Calculated properties

Calculations on an H atom (neighbours Zn at 1.62 Å (which has 3 O), Zn at 1.69 Å (3 O); nearest O at 2.75 and 2.84 Å) at an O vacancy holding one H (charge 0; as H on metal; the missing O was bonded to 1 In and 2 Zn; nearest metals Zn at 1.3 Å, Zn at 2.1 Å, In at 2.1 Å, Ga at 3.1 Å and Zn at 3.7 Å) in low-density non-crystalline InGaZnO4 (mass density 5.53 g/cm³) with LAK on r2SCAN geometries (remark: not checked against measurements; a learned potential made the glass; it may ionize in a larger cell; this form is never the stable one in HSE06) yield an isotropic hyperfine coupling a_iso(¹H) of 102 MHz, a ¹H hyperfine interaction along the principal axis of weakest coupling of 100 MHz, a principal ¹H hyperfine coupling constant of intermediate magnitude of 100 MHz and a ¹H HFCC (largest-magnitude principal component) of 107 MHz. Calculations on an H atom (neighbours Ga at 1.56 Å (which has 3 O), Zn at 1.92 Å (3 O); nearest O at 2.51 and 2.71 Å) at an O vacancy holding two H (charge +1; as two H on metals; the missing O was bonded to 1 In, 1 Ga and 2 Zn; nearest metals Ga at 1.7 Å, Zn at 1.9 Å, Zn at 2.3 Å, In at 2.8 Å and Zn at 3.5 Å) in a-InGaZnO (In:Ga:Zn = 1:3:2) with r2SCAN (remark: a learned potential made the glass; this form is never the stable one in HSE06) yield an isotropic hyperfine coupling a_iso(¹H) of 55 MHz, a ¹H hyperfine interaction along the principal axis of weakest coupling of 51.0 MHz, a principal ¹H hyperfine coupling constant of intermediate magnitude of 53.3 MHz and a ¹H HFCC (largest-magnitude principal component) of 60.7 MHz.